PBE run on strontium pyrotantalate (Sr₂Ta₂O₇) in Fd3̄m, neutral vacancy on the strontium sublattice, 44-atom host supercell finished: net spin moment of the cell = 2 μB, largest spin moment on one atom = 0.579 μB
PBEsol run on ordered Ga₀.₅Al₀.₅As in P3m1, zinc substituting for gallium (site 2 of 3), 1 out of 9 (remark: doubtful) finished: net spin moment of the cell = 0.042 μB, largest spin moment on one atom = 0.003 μB